First-principles data

OH-covered wurtzite CoO(0001) (5.7 bridging OH/nm²) as a model for the native oxide on Co, reaction Ru(EtCp)2 → C14H17Ru* + H* (by C-H scission, and then H2O leaves to the gas; Ru(EtCp)2 = bis(ethylcyclopentadienyl)ruthenium) at a full inhibitor layer of 3-hexyne (bound by hexyne + H* → C6H11*; 2.8 per nm²), less one molecule per cell,, surface cell area 1.40 nm², p = 10 Pa | transition-state theory on r2SCAN+rVV10 (remark: not checked against measurements; with estimated vibrations) | base-10 logarithm of the product desorption rate constant in s⁻¹ at 250 °C 7.9 | log10 of the reaction probability per surface collision at 250 °C -12.6
2×1-reconstructed Si(100) with both atoms of each dimer terminated by one H apiece, reaction C4H10O3P* + H2O → BuPO3H2 + OH* at a full inhibitor layer of butylphosphonic acid (bound by BuPO3H2 + H* → PC4H10O3* + H2; 5.1 per nm²), surface cell area 1.18 nm², p = 10 Pa | transition-state theory on r2SCAN+rVV10 (remark: this method missed its lab check on layers' densities and losses) | base-10 logarithm of the product desorption rate constant in s⁻¹ at 250 °C 8.5 | log10 of the reaction probability per surface collision at 250 °C -10.3
β-Si3N4(0001) with 6.0 OH and 6.0 NH per nm², carrying the product of Ru(chd)(CO)3 → Ru(chd)(CO)2* + CO, reaction Ru(chd)(CO)2* + H2 → Ru(chd)(CO)2(H2) (which leaves the surface), surface cell area 1.50 nm², p = 10 Pa | transition-state theory on r2SCAN+rVV10 (remark: not checked against measurements; the reference surface relaxed to a lower form; the slab has a lower form) | base-10 logarithm of the product desorption rate constant in s⁻¹ at 250 °C 12.9 | log10 of the reaction probability per surface collision at 250 °C -4.8
bare (100) face of TiN, reaction [CH3O3S]* + Mo(CO)6 → [CH3O3S]Mo(CO)5* + CO at a full inhibitor layer of methanesulfonic acid (bound by MeSO3H → CH3SO3* + ½ H2; 5.6 per nm²), less one molecule per cell,, surface cell area 1.78 nm², p = 10 Pa | transition-state theory on r2SCAN+rVV10 (remark: not checked against measurements; with estimated vibrations) | base-10 logarithm of the product desorption rate constant in s⁻¹ at 250 °C 8.4 | log10 of the reaction probability per surface collision at 250 °C -12.0
amorphous Ta2O5 with 4.7 OH per nm², reaction O-H* + Ru(EtCp)(dmpd) → O-Ru(EtCp)* + Hdmpd (Ru(EtCp)(dmpd) = (2,4-dimethylpentadienyl)(ethylcyclopentadienyl)ruthenium), 1.27 nm² cell, gas at 10 Pa | transition-state theory on rev-vdW-DF2//r2SCAN+rVV10 (remark: not checked against measurements; one patch of a glass that a learned potential made; the slab has a lower form) | base-10 logarithm of the product desorption rate constant in s⁻¹ at 250 °C 3.6
AlN(0001), with NH2 on three in four of the top Al atoms and NH3 on the rest, carrying the product of N-H* + MoOF4 → N-MoOF3* + HF, reaction MoOF3* + H2 → MoHOF2* + HF, 1.00 nm² cell, gas at 10 Pa | transition-state theory on r2SCAN+rVV10 (remark: not checked against measurements; the polar slab has an unscreened field; the precursor's own reaction is doubtful; the reference surface relaxed to a lower form) | base-10 logarithm of the product desorption rate constant in s⁻¹ at 250 °C 10.4 | log10 of the reaction probability per surface collision at 250 °C -16.0
OH-terminated amorphous HfO2 (6.7 OH nm⁻²), reaction O-H* + Hf(NEtMe)4 → O-Hf(NEtMe)3* + HNEtMe (Hf(NEtMe)4 = tetrakis(ethylmethylamido)hafnium) at a full inhibitor layer of (dimethylamino)trimethylsilane (bound by SiMe3(NMe2) + H* → SiC3H9* + C2H7N; 2.5 per nm²), surface cell area 1.19 nm², p = 10 Pa | transition-state theory on HSE06-D3(BJ)//r2SCAN+rVV10 (remark: not checked against measurements; a surface atom is drawn up, over an unknown barrier; one patch of a glass that a learned potential made; other bonds change too; with estimated vibrations) | base-10 logarithm of the product desorption rate constant in s⁻¹ at 250 °C 11.4
Cu2O(100) with 5.6 bridging OH per nm² (a model of copper's native oxide), carrying the product of O-H* + MoO2(acac)2 → O-MoO2(acac)* + Hacac, reaction MoO2(acac)* + H2 → MoHO2* + Hacac, surface cell area 1.43 nm², p = 10 Pa | transition-state theory on r2SCAN+rVV10 (remark: not checked against measurements; the precursor's own reaction is doubtful) | base-10 logarithm of the product desorption rate constant in s⁻¹ at 250 °C 10.2 | log10 of the reaction probability per surface collision at 250 °C -13.2